Compound, Symmetry, Case, Theory, Remark, Result
ordered Zr0.5Ti0.5SeTe, Pm, "sheet, 1 layer", DFT-r2SCAN, doubtful, density of states within about 0.2 eV of the Fermi level 0.255 states/eV per atom
ordered Hf0.5Zr0.5SeTe, P3m1, "As substitutional on Se (next to 3 Hf), 1 in 8", PET-OMat-S (machine-learned potential), doubtful: it includes the strain energy of another functional's geometry, substitution energy 1.58 eV
GeO (germanium monoxide), -, sheet, DFT-PBEsol, -, calculated band gap 2.66 eV
BaO6PbSnTi, Imm2, -, MACE-MPA-0 (machine-learned potential), -, volume 15.2 Å³ per atom